DFT results

Crystal & Space group & Case & Functional & Remark & Result \\
\hline
BiY$_3$Se$_2$ & P$\bar{3}$m1, No. 164 & - & a learned potential, harmonic, on a structure that the potential relaxed and DFT didn't & - & lowest zone-center optical phonon frequency (MLIP, imaginary shown as negative) 87 1/cm; MLIP highest zone-center phonon frequency without the non-analytical correction 206 1/cm; lowest phonon frequency at cell-doubling wavevectors from a machine-learning potential (negative if imaginary) 45 1/cm; most negative phonon frequency (MLIP, 0 if no imaginary modes) 0 1/cm; maximum phonon frequency (machine-learning potential) 206 1/cm; MLIP-predicted mean phonon wavenumber 130 1/cm \\
Sc$_2$LiO$_3$ & Immm, No. 71 & - & linear response in r²SCAN & - & electron-phonon coupling constant λ 0.42 \\
orthorhombic Sr$_2$Si & - & - & r²SCAN's bands fitted to HSE06's (with spin-orbit coupling) & - & HSE06+SOC band gap of the bands used 0.83 eV \\
Be2SnGeP4 & I-4 & - & r2SCAN meta-GGA & - & r2SCAN electronic dielectric constant 9.74 \\
Zn$_2$Te$_3$O$_8$ & C2/c, No. 15 & - & an optimally tuned hybrid (PBE-based) & - & SR exact-exchange weight from optimal tuning 24.3 %; position variance ⟨r²⟩ − ⟨r⟩² of the tuning Wannier function 1.14 Å² \\
BiBa$_4$AsO & I4mm, No. 107 & - & r2SCAN meta-GGA & - & r2SCAN electronic dielectric constant 8.17 \\
Ba2TeO5 & Pnma & - & r²SCAN+rVV10 & - & crystallographic density D$_x$ 6.56 g/cm³; signed distance to the hull of all other phases (positive above) -19 meV per atom; cohesive energy (E$_{coh}$) 5.05 eV per atom \\
Si$_2$BP & I$\bar{4}$2d, No. 122 & - & r2SCAN meta-GGA & - & crystallographic density D$_x$ 2.67 g/cm³; signed distance to the hull of all other phases (positive above) 38 meV per atom; cohesive energy (E$_{coh}$) 4.93 eV per atom \\
Cd$_3$O$_2$S & Cc, No. 9 & - & derived from AMSET without the carriers' screening of phonons (r²SCAN's bands fitted to HSE06's, with spin-orbit coupling), and from the phonons' Boltzmann equation (r²SCAN) & - & peak n-type ZT at 600 K with the lattice thermal conductivity scaled from 300 K 0.119 \\
Mo$_2$SiO$_8$ & P2/c, No. 13 & - & HSE06 hybrid DFT & - & mean atomic volume 10.5 Å3/atom \\
Zn$_3$Rh$_4$As & Im$\bar{3}$m, No. 229 & - & r2SCAN meta-GGA & - & formation energy -0.48 eV per atom \\
Li$_2$NiTi$_4$O$_{20}$P$_4$ & P$\bar{1}$, No. 2 & - & r²SCAN+U & - & mean atomic volume 11.0 Å3/atom \\
WUO$_5$ & P222$_1$, No. 17 & temperature: 300, mass of: W, mass: 48.0 & Boltzmann equation in r²SCAN, with W's mass set to 48 & without scattering by electrons or spins & κ$_l$,b (300 K, BTE, r2SCAN, mass substitution on one element) 5.91 W m⁻¹ K⁻¹; c-axis lattice thermal conductivity at 300 K from the Boltzmann transport equation in r2SCAN with the atomic mass of one element altered 8.95 W m⁻¹ K⁻¹ \\
Bi$_2$SnZn(102) slab & I$\bar{4}$2d, No. 122 & - & r²SCAN+rVV10 & - & E$_{surf}$ 0.55 J/m2 \\
ordered Rb$_{0.5}$Na$_{3.5}$CoO$_3$ & C2/m, No. 12 & - & r²SCAN+U & - & crystallographic density D$_x$ 3.06 g/cm³; signed distance to the hull of all other phases (positive above) -5 meV per atom \\
Mo$_6$ZrFe$_2$Cs$_2$O$_{24}$ & P$\bar{1}$, No. 2 & - & derived from Berry phases for the Born charges (r²SCAN+U) & - & maximum principal-axis Born charge Z* for Mo 5.27 e \\